{"formula": "clean W(110)", "case": "HfCl4 adsorbed on a full inhibitor layer of trimethoxy(propyl)silane (bound by Si(nPr)(OMe)3 → SiC5H13O2* + CH2O* + ½ H2; 2.0 per nm²), less one molecule per cell,, 1.48 nm² cell", "xc": "r2SCAN+rVV10", "remark": "the reference layer relaxed to a lower form", "minimum Cl(molecule)–W(surface) distance [Å]": 2.57, "minimum Hf(molecule)–W(surface) distance [Å]": 2.99, "d_min(Hf_molecule–O_inhibitor) [Å]": 2.04, "vertical position of the precursor's Hf atom relative to the topmost non-hydrogen atom of the unperturbed layer, positive above [Å]": -2.5, "Q_Bader(adsorbate) [e]": -0.50}
{"formula": "Ti(OiPr)4 adsorbed on bare Co(0001)", "case": "coverage 0.68 per nm², intact", "xc": "r2SCAN+rVV10", "surface distortion energy [eV]": 0.31, "E(adsorbate in adsorbed geometry) − E(relaxed free adsorbate) [eV]": 0.32, "adsorbate-surface interaction energy relative to the deformed fragments [eV]": -3.01, "nonlocal dispersion component of E_ads [eV]": -1.26}